First-principles data

With r2SCAN on HSE06 geometries, we obtain for Si on Ga's site next to a vacancy of Ga in wurtzite GaN (P63mc) (charge 0, spin 1, about C1 symmetry, nucleus: Ga with 4 N at 1.92 to 1.95 Å, 1.92 Å from the atom with the most spin) (remark: the ground state is unsure) a CQ(⁶⁹Ga) of 11.0 MHz and an atomic spin population (Voronoi partitioning) of -0.007 electrons. Calculations on the Mn_Ga defect in beta-gallium oxide (C2/m, monoclinic) (charge 0, spin 2, on the Ga site with 6 O at a mean 2.00 Å, about C1 symmetry, nucleus: Ga with 4 O at 1.81 to 1.87 Å, 3.35 Å from the atom with the most spin) with HSE06 hybrid DFT yield a CQ(⁶⁹Ga) of -17.1 MHz, an asymmetry parameter of the electric-field-gradient (EFG) tensor of 0.77, an atomic spin population (Voronoi partitioning) of 0.004 electrons, a l = 0 projected spin population in the atom's PAW sphere of 0.001 electrons, a l = 1 component of the spin population in the atom's PAW sphere of 0.002 electrons and an atomic d spin population ρd (PAW sphere) of 0.001 electrons. Calculations on the F_O–Li_Zn pair in IGZO (P2/m, monoclinic) (Ga and Zn ordered in rows, charge +2, spin 1, on the O site with 3 In and 1 Zn at a mean 2.12 Å, about C1 symmetry, nucleus: Ga with 5 O at 1.85 to 2.09 Å, 1.97 Å from the atom with the most spin, mean of 2 alike) with r2SCAN on HSE06 geometries yield a CQ(⁶⁹Ga) of 17.8 MHz and an atomic spin population (Voronoi partitioning) of -0.009 electrons.